formula & case & theory & remark & energy of desorption [eV] \\
\hline
H-passivated GaP(001)-2×2, except at the reaction site & reaction CH3* → CH3(g) (desorption of a radical) at a surface P atom, one H on each dimer, a neighbouring P bears H, 1.18 nm² cell & HSE06-D3(BJ)//r2SCAN+rVV10 & not checked against measurements & 3.38 \\